gaseous ScF2
functional: PBE0-D3(BJ)
Sc-F distance (centre to ligand): 1.822 Å
intrinsic atomic orbital charge on the central Sc: 1.07 e
Bader charge on the central Sc: 1.49 e

gaseous ScFCl2
functional: PBE0-D3(BJ)
Sc-F distance (centre to ligand): 1.814 Å
Sc-Cl distance (centre to ligand): 2.283 Å
intrinsic atomic orbital charge on the central Sc: 1.45 e
Bader charge on the central Sc: 2.08 e